First-principles data

r2SCAN meta-GGA run on CuAu6Al2 (Fmmm) finished: copper 3d occupation number per atom = 9.8, barycentre of the filled part of the Cu 3d band referenced to the Fermi energy = -2.82 eV, gold 5d occupation number per atom = 9.7, barycentre of the filled part of the Au 5d band referenced to the Fermi energy = -5.12 eV, aluminum 3p occupation number per atom = 2.5, barycentre of the filled part of the Al 3p band referenced to the Fermi energy = -4.84 eV
r2SCAN meta-GGA run on gold (R-3m) finished: volume-normalised absorption cross-section of a small spherical particle in water over 400–700 nm = 31 μm²/μm³, volume-normalised absorption cross-section of a small spherical particle in water over 700–1350 nm = 1.1 μm²/μm³
r2SCAN meta-GGA run on Pd5Pt2 (C2/m) finished: ρλ product along the least favorable axis = 7.48 ×10⁻¹⁶ Ω m², transport spin polarisation = 1 %
r2SCAN meta-GGA run on MnPt2Zn (I4/mmm) finished: elastic modulus c11 = 258 GPa, elastic modulus c12 = 149 GPa, elastic modulus c13 = 157 GPa, elastic modulus c33 = 238 GPa, elastic modulus c44 = 94.0 GPa, elastic modulus c66 = 106 GPa